DFT results

[DFT (r2SCAN)] Al2AgIr2CoTi2 (P-4m2, No. 115): fractional change in magnetic moment per fractional change in volume = 0.81, bulk modulus of elasticity = 195 GPa
[r2SCAN+rVV10] Bi2Y2La (P4/mbm, No. 127): fractional change in magnetic moment per fractional change in volume = 0.87, bulk modulus of elasticity = 57.8 GPa
[DFT (r2SCAN)] IrCo2Sc5 (I4/mcm, No. 140): fractional change in magnetic moment per fractional change in volume = 4.85, bulk modulus of elasticity = 97.0 GPa
[DFT (r2SCAN)] FeMnB2 (P2_1/m, No. 11): fractional change in magnetic moment per fractional change in volume = 1.51, bulk modulus of elasticity = 229 GPa